optB88-vdW run on Pt5TlAs [P4/mmm] finished: near-Fermi-level density of states (DOS, window half-width ≈ 0.4 eV) = 0.257 states/eV per atom
DFT (r2SCAN) run on TiNi2ZnAl4 [I4/mmm] finished: near-Fermi-level density of states (DOS, window half-width ≈ 0.4 eV) = 0.404 states/eV per atom
DFT-PBEsol run on InGaSbAlAs4 [I-4] (remark: doubtful: the cell and its end members may not have kept one structure) finished: mixing energy relative to InGa2AlAs4 and InSb2AlAs4 in the I-4 structure = 39.98 meV/atom
DFT (r2SCAN) run on Cd3S2Te [P63mc], neutral Cd-on-Te antisite, 48-atom cell (remark: doubtful) finished: total magnetic moment per cell = 0.222 μB, largest local magnetic moment (spin contribution) = 0.025 μB
BEEF-vdW run on Cd3Zn2S4Te [C2], Au substituting for Cd (site 1 of 3), 1 in 9 (remark: doubtful: the moment doesn't fit the electron count, so bands are partly filled on this k-mesh) finished: total magnetic moment per cell = 0.501 μB, largest local magnetic moment (spin contribution) = 0.088 μB
mBEEF run on L12 AuCu3 [Pm-3m] (remark: doubtful) finished: near-Fermi-level density of states (DOS, window half-width ≈ 0.4 eV) = 0.279 states/eV per atom
vdW-DF run on InRhF6 [C2/m], neutral F vacancy (site 1 of 2), 32-atom simulation cell finished: total magnetic moment per cell = 1 μB, largest local magnetic moment (spin contribution) = 0.793 μB
hybrid DFT (HSE06) run on Ge4SSe3 [Cmc2_1], isolated sheet, 2 monolayers (remark: doubtful) finished: electron affinity (EA) = 3.37 eV